Crystal	Space group	System	Functional	Energy relative to the unstrained cell [meV/atom]	Uniaxial stress, positive in tension [GPa]
tetragonal Cr8Ir	I4/mmm	uniaxial [001] strain of -1.5%	PET-OMat-S (machine-learned potential)	2.891	-5.253